Computed values

Crystal & Symmetry & System & Method & Computed band gap [eV] & experiment \\
\hline
NaLuSe2 & R-3m & (10-10) surface, 10.4 Å film & r2SCAN meta-GGA & 0.00 & - \\
ZrTe2 (zirconium ditelluride) & R-3m & two-dimensional structure, 2 layers & MS-PBEl & 0.00 & - \\
(100)-oriented InAuTe2 surface & P21 & 20.5 Å film & r2SCAN meta-GGA & 0.59 & - \\
Mn2B (dimanganese boride) & Fddd & (010) face, 3.5 Å film & HSE06 hybrid DFT & 0.00 & bulk Mn2B (phase not stated): band gap 0 eV (a metal, no gap) \\